DFT results

With r2SCAN+D3(BJ), we obtain for BiSbSSe2 in P2/m a hole effective mass (harmonic mean over directions) of 0.230 m0, a polycrystalline shear modulus in the Voigt-Reuss-Hill approximation of 21.29 GPa, a VRH-averaged elastic modulus E of 52.98 GPa, an enthalpy of mixing ΔH$_{mix}$ from the R-3m end members Bi$_2$SSe$_2$ and Sb$_2$SSe$_2$ of 1.038 meV/atom and a VRH Poisson's ratio of 0.244. With DFT-r2SCAN, we obtain for Sr4PbS5 in I4/m a hole effective mass (harmonic mean over directions) of 0.460 m0. Calculations on K2Al2SeSTe2 in C2 with MGGAC yield a hole effective mass (harmonic mean over directions) of 1.214 m0. With vdW-DF-C09, we obtain for a sheet of Hf$_3$Pt$_2$Se$_{10}$ in C2/m (2 monolayers) a hole effective mass (harmonic mean over directions) of 0.420 m0.